Simulation summary

According to PBEsol, the (11-20) surface of CoAl3 [P-3m1] (8.4 Å film) has an E$_{surf}$ of 1.56 J m⁻².
At the PBEsol level, a (0001)-oriented MnIr$_{2}$Al$_{4}$ surface [R-3m, no. 166] (13.4 Å film) shows an E$_{surf}$ of 1.78 J m⁻².
At the r2SCAN level, the (101) surface of La3Cr2N6 [I4/mmm] (11.2 Å film) (remark: doubtful) shows an E$_{surf}$ of 1.11 J m⁻².
At the r2SCAN+SOC level, a (110)-oriented Pd$_{8}$SbSe$_{2}$ surface [C2/m, no. 12] (7.7 Å film) (remark: doubtful: it includes the strain energy of another functional's geometry) shows an E$_{surf}$ of 0.99 J m⁻².
According to r2SCAN, the (100) surface of Cd2SeTe [Pmn21] (8.9 Å film) has an E$_{surf}$ of 0.29 J m⁻².
At the LDA level, a (11-20)-oriented Mg$_{4}$Ag$_{3}$Sn surface [R-3m, no. 166] (11.8 Å film) (remark: doubtful: it includes the strain energy of another functional's geometry) shows an E$_{surf}$ of 0.97 J m⁻².
At the HISS level, the (100) surface of Nb5W2 [I4/mmm] (8.0 Å film) (remark: doubtful: it includes the strain energy of another functional's geometry) shows an E$_{surf}$ of 3.11 J m⁻².
At the HSE06 level, a (101)-oriented Cs$_{2}$TeI$_{4}$ surface [I4/mmm, no. 139] (19.3 Å film) shows an E$_{surf}$ of 0.05 J m⁻².
According to HSE06, a (110)-oriented Au$_{8}$Ga$_{2}$Sb surface [C2/m, no. 12] (3.7 Å film) (remark: doubtful: it includes the strain energy of another functional's geometry) has an E$_{surf}$ of 0.71 J m⁻².
According to PET-OMat-S (machine-learned potential), a (100)-oriented ScFe$_{4}$As$_{2}$ surface [P4$_{2}$/mnm, no. 136] (10.4 Å film) has an E$_{surf}$ of 1.52 J m⁻².
At the PBEsol level, a (110)-oriented TaW$_{5}$Mo$_{4}$ surface [P4/mmm, no. 123] (6.7 Å film) shows an E$_{surf}$ of 3.44 J m⁻².
At the PET-OMAD-S (machine-learned potential) level, a (110)-oriented ordered Hf$_{0.6}$Ti$_{0.4}$N surface [I4/mmm, no. 139] (8.8 Å film) shows an E$_{surf}$ of 1.36 J m⁻².
At the r2SCAN+D3(BJ)-ATM level, a (100)-oriented BaRhGe$_{3}$ surface [I4mm, no. 107] (9.0 Å film) shows an E$_{surf}$ of 0.99 J m⁻².
At the TPSS level, a (010)-oriented IrSbP surface [P2$_{1}$/c, no. 14] (12.3 Å film) (remark: doubtful: it includes the strain energy of another functional's geometry) shows an E$_{surf}$ of 1.33 J m⁻².
According to r2SCAN+SOC, a (010)-oriented LiAuP$_{2}$ surface [C2/m, no. 12] (8.0 Å film) (remark: doubtful: it includes the strain energy of another functional's geometry) has an E$_{surf}$ of 0.78 J m⁻².
At the HSE06 level, a (100)-oriented Cr$_{4}$Ru surface [I4/m, no. 87] (9.6 Å film) (remark: doubtful: it includes the strain energy of another functional's geometry) shows an E$_{surf}$ of 3.25 J m⁻².
At the WC level, a (001)-oriented Ta$_{2}$W surface [I4/mmm, no. 139] (19.5 Å film) (remark: doubtful: it includes the strain energy of another functional's geometry) shows an E$_{surf}$ of 2.94 J m⁻².
At the PBEsol level, a (001)-oriented TaPt$_{2}$ surface [Cmcm, no. 63] (9.5 Å film) shows an E$_{surf}$ of 2.09 J m⁻².
At the MACE-MPA-0 (machine-learned potential) level, a (110)-oriented CoCu$_{3}$Al$_{4}$ surface [P4/mmm, no. 123] (10.3 Å film) shows an E$_{surf}$ of 1.18 J m⁻².
According to PET-OMat-S (machine-learned potential), a (11-20)-oriented KZnP surface [P-6m2, no. 187] (12.1 Å film) has an E$_{surf}$ of 0.46 J m⁻².
According to r2SCAN, the (10-10) surface of Pd7Cu4Ga [P-3m1] (11.0 Å film) has an E$_{surf}$ of 1.65 J m⁻².
At the HISS level, a (110)-oriented NbRhAu surface [I4mm, no. 107] (9.5 Å film) (remark: doubtful: it includes the strain energy of another functional's geometry) shows an E$_{surf}$ of 1.74 J m⁻².
At the PBEsol level, a (001)-oriented CoSi surface [P2$_{1}$/c, no. 14] (9.0 Å film) shows an E$_{surf}$ of 2.12 J m⁻².
At the LDA level, a (0001)-oriented ilmenite ZnSnO$_{3}$ surface (9.4 Å film) (remark: doubtful: it includes the strain energy of another functional's geometry) shows an E$_{surf}$ of 0.62 J m⁻².
According to PBEsol, the (100) surface of Pt2AgZn2 [P4/mbm] (11.0 Å film) has an E$_{surf}$ of 1.70 J m⁻².
According to mBEEF, a (100)-oriented Cd$_{2}$HgSe$_{2}$Te surface [Imm2, no. 44] (11.0 Å film) (remark: doubtful: it includes the strain energy of another functional's geometry) has an E$_{surf}$ of 0.21 J m⁻².
At the PBEsol level, a (010)-oriented TiVO$_{4}$ surface [Imm2, no. 44] (9.4 Å film) shows an E$_{surf}$ of 0.66 J m⁻².
According to r2SCAN+SOC, a (11-20)-oriented Sr$_{2}$PtAl surface [R3m, no. 160] (10.8 Å film) (remark: doubtful: it includes the strain energy of another functional's geometry) has an E$_{surf}$ of 0.69 J m⁻².
According to SevenNet-l3i5 (machine-learned potential), the (110) surface of Sc3In2Te6 [C2/m] (17.8 Å film) has an E$_{surf}$ of 0.30 J m⁻².
At the EAM (force field) level, a (110)-oriented FeCo$_{2}$Pt$_{5}$Ni$_{2}$ surface [P4/mmm, no. 123] (7.6 Å film) shows an E$_{surf}$ of 2.55 J m⁻².
According to HSE06, a (11-20)-oriented Ga$_{3}$N$_{2}$P surface [P3m1, no. 156] (6.8 Å film) (remark: doubtful: it includes the strain energy of another functional's geometry) has an E$_{surf}$ of 0.67 J m⁻².
At the PBEsol level, a (100)-oriented KInTe$_{2}$ surface [I4/mcm, no. 140] (8.6 Å film) shows an E$_{surf}$ of 0.20 J m⁻².